DFT results

Crystal & Symmetry & System & Method & Remark & Substitution energy [eV] \\
\hline
Cr2Ti3CN4 & R3m & Sn substituting for Ti (site 3 of 3), 1 in 12 & r2SCAN+rVV10 & doubtful: it includes the strain energy of another functional's geometry & 6.37 \\
Mg2LaZnP3 & P63/mmc & As substituting for P (3-fold site), 1 in 18 & r²SCAN & - & 0.06 \\
CaMgAg4 & F-43m & Au substituting for Mg, 1 in 4 & SevenNet-0 (machine-learned potential) & - & -0.32 \\
tetragonal Zr₅NbCN₅ & P4/mmm & substitutional Sb on the Nb site (Sb_Nb), substitution level 1/4 & BEEF-vdW & - & 4.94 \\
Cu2Ti3O8 & C2/m & Zr substituting for Ti (site 1 of 2), 1 in 6 & HSE06 & not the ground state; doubtful: it includes the strain energy of another functional's geometry & -0.33 \\
trigonal ZrNbCN & P3m1 & substitutional Pb on the Zr site (Pb_Zr) (site 3 of 3), substitution level 1/12 & r2SCAN+rVV10 & - & 6.77 \\
L10 CoPt & - & substitutional Ga on the Pt site (Ga_Pt), substitution level 1/16 & PBEsol & - & -0.44 \\
Ba5Sb4 & P21/c & S substituting for Sb (7-fold site), 1 in 16 & r²SCAN & - & -1.68 \\